DFT results

Task: estimate the r2SCAN+rVV10 result for Gd4CCl6 (space group No. 55).
Answer: magnetic moment 0.00 μB per atom

Task: estimate the HSE06 result for Tl2Mn(H2P2O7)2·2H2O (space group P-1).
Answer: sizes of the largest moments within atomic spheres (Mn) 4.29 μB

Task: estimate the r²SCAN result for Sc3AgAl3Sn2 (space group No. 189).
Answer: field gradient Vzz (Al) -0.83 ×10²¹ V/m², field gradient's asymmetry (Al) 0.80, quadrupole coupling size (Al) 2.95 MHz, highest NQR line (Al) 0.807 MHz, field gradient Vzz (Sn) -10.4 ×10²¹ V/m² and field gradient's asymmetry (Sn) 0.00

Q: What does r²SCAN give for Ti3Fe2In (space group No. 123) (remark: metallic, and in good metals electrons carry most of the heat)?
A: The bulk over shear modulus is 2.03, the longitudinal sound speed is 5.31 km/s, the transverse sound speed is 2.90 km/s, the mean sound speed is 3.23 km/s, the Debye temperature is 386 K and the minimum lattice thermal conductivity is 1.0 W/(m K).

Q: What does r²SCAN give for Ba2LaTaO6 (space group No. 225)?
A: The field gradient Vzz (Ba) is 0.00 ×10²¹ V/m², the field gradient Vzz (La) is 0.00 ×10²¹ V/m², the field gradient Vzz (Ta) is 0.00 ×10²¹ V/m², the field gradient Vzz (O) is -2.07 ×10²¹ V/m², the field gradient's asymmetry (O) is 0.00 and the quadrupole coupling size (O) is 1.28 MHz.

Q: What does r2SCAN+U+rVV10 give for Cs2MgVCl6 (space group P-3m1)?
A: The energy above hull is 6 meV/atom and the density is 3.38 g/cm³.

Task: estimate the r²SCAN result for TaMo8 (space group No. 139).
Answer: states at Fermi level with spin-orbit coupling 0.44 per eV per atom

Q: What does r2SCAN+rVV10 give for La4GaBiO (space group Cmcm)?
A: The volume is 28.8 Å³ per atom.